First-principles data

rev-vdW-DF2 gives CHN(CH)CH₂CHN adsorbed on the Co/Si termination of CoSi₂(110) a closest C(ads)–Si(surf) contact of 1.85 Å, a closest C(ads)–Co(surf) contact of 2.02 Å, a closest N(ads)–Si(surf) contact of 1.80 Å, a closest N(ads)–Co(surf) contact of 2.00 Å, a longest carbon-nitrogen bond length in the adsorbate of 1.52 Å and a d(C–C) in the adsorbate of 1.52 Å.
rev-vdW-DF2 predicts that CH₃NCH₂ adsorbate on Mo₅Si₃(110), Si-terminated has a closest C(ads)–Si(surf) contact of 1.94 Å, a closest N(ads)–Mo(surf) contact of 2.14 Å, a longest carbon-hydrogen bond length in the adsorbate of 1.11 Å and a longest carbon-nitrogen bond length in the adsorbate of 1.48 Å.
rev-vdW-DF2 gives CH2CCH2 adsorbed on Si-terminated NiSi2(111) precovered with 5.2 CH3 per nm² (1.15 nm² cell) a closest C(ads)–Si(surf) contact of 1.95 Å, a closest C(ads)–Ni(surf) contact of 2.09 Å, an internal C-H bond length of the adsorbate of 1.10 Å and a d(C–C) in the adsorbate of 1.51 Å.
rev-vdW-DF2 predicts that CH2CN adsorbed on Ni/Si-terminated NiSi(010) (axes b < a < c) has a closest C(ads)–Si(surf) contact of 1.92 Å, a closest N(ads)–Si(surf) contact of 1.80 Å, a closest N(ads)–Ni(surf) contact of 2.05 Å, an internal C-H bond length of the adsorbate of 1.10 Å, a d(C–C) in the adsorbate of 1.48 Å and an internal C-N bond length of the adsorbate of 1.31 Å.